We ran DFT-LDA on CrIrAl2 (space group Fm-3m) and found that its average DOS within approximately ±0.2 eV of the Fermi level is 0.727 states/eV per atom, its Fermi-surface average of vF is 2.416 10⁵ m/s, its spin polarization ratio near the Fermi energy is -81.99 % and its largest atomic spin magnetic moment is 2.512 μ_B.

When NbVW2Ti4C8 (space group C2/m) is calculated with DFT (PBEsol), the average DOS within approximately ±0.4 eV of the Fermi level is 0.364 states/eV per atom and the formation energy referenced to the R-3m phases of NbWTi2C4 and VWTi2C4 is 6.811 meV per atom.